When 119Sn Mössbauer spectroscopy of titanium tin selenide (TiSnSe) (P4/nmm) is calculated with r²SCAN, the isomer shift (IS) at the Sn site relative to CaSnO3 or SnO2 is 1.90 mm/s, the quadrupole splitting (QS) at the Sn site is 1.06 mm/s, the main component Vzz of the EFG tensor at Sn is -12.8 ×10²¹ V/m² and the electric field gradient asymmetry η at the tin nucleus is 0.00.

We ran r²SCAN on 119Sn Mössbauer spectroscopy of AgCrSnSe2S2 (Imm2) and found that its isomer shift (IS) at the Sn site relative to CaSnO3 or SnO2 is 1.45 mm/s, its quadrupole splitting (QS) at the Sn site is 0.30 mm/s, its main component Vzz of the EFG tensor at Sn is -3.51 ×10²¹ V/m² and its electric field gradient asymmetry η at the tin nucleus is 0.30.

When 119Sn Mössbauer spectroscopy of indium chromium tin chloride (InCrSnCl6) (P312) is calculated with r2SCAN+rVV10, the isomer shift (IS) at the Sn site relative to CaSnO3 or SnO2 is 4.36 mm/s, the quadrupole splitting (QS) at the Sn site is -0.32 mm/s, the main component Vzz of the EFG tensor at Sn is 3.88 ×10²¹ V/m² and the electric field gradient asymmetry η at the tin nucleus is 0.02.

When 119Sn Mössbauer spectroscopy of potassium lithium tin fluoride (KLiSnF6) (P-31c) is calculated with r²SCAN, the isomer shift (IS) at the Sn site relative to CaSnO3 or SnO2 is -0.25 mm/s, the quadrupole splitting (QS) at the Sn site is -0.18 mm/s, the main component Vzz of the EFG tensor at Sn is 2.12 ×10²¹ V/m² and the electric field gradient asymmetry η at the tin nucleus is 0.00.

When 119Sn Mössbauer spectroscopy of hocartite (Ag2FeSnS4) is calculated with r²SCAN, the isomer shift (IS) at the Sn site relative to CaSnO3 or SnO2 is 1.61 mm/s, the quadrupole splitting (QS) at the Sn site is -0.25 mm/s, the main component Vzz of the EFG tensor at Sn is 2.98 ×10²¹ V/m² and the electric field gradient asymmetry η at the tin nucleus is 0.04.

When 119Sn Mössbauer spectroscopy of lithium thorium tin bromide (Li2ThSnBr8) (P-1) is calculated with r2SCAN+rVV10, the isomer shift (IS) at the Sn site relative to CaSnO3 or SnO2 is 4.21 mm/s, the quadrupole splitting (QS) at the Sn site is 0.72 mm/s, the main component Vzz of the EFG tensor at Sn is -7.98 ×10²¹ V/m² and the electric field gradient asymmetry η at the tin nucleus is 0.75.

When 119Sn Mössbauer spectroscopy of Ti3SnCN (P-3m1) is calculated with r²SCAN, the isomer shift (IS) at the Sn site relative to CaSnO3 or SnO2 is 1.99 mm/s, the quadrupole splitting (QS) at the Sn site is 2.30 mm/s, the main component Vzz of the EFG tensor at Sn is -27.7 ×10²¹ V/m² and the electric field gradient asymmetry η at the tin nucleus is 0.00.

We ran r2SCAN+rVV10 on 119Sn Mössbauer spectroscopy of nickel hafnium tin sulfide (NiHfSnS3) (Cmcm) and found that its isomer shift (IS) at the Sn site relative to CaSnO3 or SnO2 is 3.52 mm/s, its quadrupole splitting (QS) at the Sn site is -2.19 mm/s, its main component Vzz of the EFG tensor at Sn is 24.0 ×10²¹ V/m² and its electric field gradient asymmetry η at the tin nucleus is 0.80.

When the 119Sn Mössbauer spectrum of Mg3Ga12Sn (P4/mmm) is calculated with r²SCAN, the isomer shift (IS) at the Sn site relative to CaSnO3 or SnO2 is 2.69 mm/s, the quadrupole splitting (QS) at the Sn site is -0.77 mm/s, the main component Vzz of the EFG tensor at Sn is 9.35 ×10²¹ V/m² and the electric field gradient asymmetry η at the tin nucleus is 0.00.

When the 119Sn Mössbauer spectrum of KTlSnTe2 (C2/m) is calculated with r2SCAN+rVV10, the isomer shift (IS) at the Sn site relative to CaSnO3 or SnO2 is 3.34 mm/s, the quadrupole splitting (QS) at the Sn site is 0.94 mm/s, the main component Vzz of the EFG tensor at Sn is -10.9 ×10²¹ V/m² and the electric field gradient asymmetry η at the tin nucleus is 0.46.

When the 119Sn Mössbauer spectrum of SnC2O4 (C2/c) is calculated with r2SCAN+rVV10, the isomer shift (IS) at the Sn site relative to CaSnO3 or SnO2 is 3.59 mm/s, the quadrupole splitting (QS) at the Sn site is 1.88 mm/s, the main component Vzz of the EFG tensor at Sn is -22.3 ×10²¹ V/m² and the electric field gradient asymmetry η at the tin nucleus is 0.35.

When 119Sn Mössbauer spectroscopy of potassium tin sulfide (KSnS3) (P-1) is calculated with r2SCAN+rVV10, the isomer shift (IS) at the Sn site relative to CaSnO3 or SnO2 is 1.24 mm/s, the quadrupole splitting (QS) at the Sn site is 0.39 mm/s, the main component Vzz of the EFG tensor at Sn is -4.56 ×10²¹ V/m² and the electric field gradient asymmetry η at the tin nucleus is 0.41.

We ran r²SCAN on the 119Sn Mössbauer spectrum of Fr2MgSn (Cmcm) and found that its isomer shift (IS) at the Sn site relative to CaSnO3 or SnO2 is 2.11 mm/s, its quadrupole splitting (QS) at the Sn site is 0.32 mm/s, its main component Vzz of the EFG tensor at Sn is -3.46 ×10²¹ V/m² and its electric field gradient asymmetry η at the tin nucleus is 0.91.

We ran r²SCAN on 119Sn Mössbauer spectroscopy of Ti3Sn intermetallic (Pm-3m) and found that its isomer shift (IS) at the Sn site relative to CaSnO3 or SnO2 is 1.47 mm/s and its quadrupole splitting (QS) at the Sn site is 0.00 mm/s.

When 119Sn Mössbauer spectroscopy of Cu2ZnSnSe2S2 (Fmm2) is calculated with r²SCAN, the isomer shift (IS) at the Sn site relative to CaSnO3 or SnO2 is 1.77 mm/s, the quadrupole splitting (QS) at the Sn site is 0.22 mm/s, the main component Vzz of the EFG tensor at Sn is -2.66 ×10²¹ V/m² and the electric field gradient asymmetry η at the tin nucleus is 0.08.

When 119Sn Mössbauer spectroscopy of indium tin telluride (In4SnTe7) (Pmn2_1) is calculated with r2SCAN+rVV10, the isomer shift (IS) at the Sn site relative to CaSnO3 or SnO2 is 3.28 mm/s, the quadrupole splitting (QS) at the Sn site is 1.01 mm/s, the main component Vzz of the EFG tensor at Sn is -11.4 ×10²¹ V/m² and the electric field gradient asymmetry η at the tin nucleus is 0.70.